Calculated properties

silver iodide [#8] by HSEsol => E_form -0.34 eV atom⁻¹; vs expt.: AgI (hexagonal, P63mc): formation enthalpy -0.323 eV/atom
Ca2AuO2Cl [#166] by r2SCAN+rVV10 => E_form -2.39 eV atom⁻¹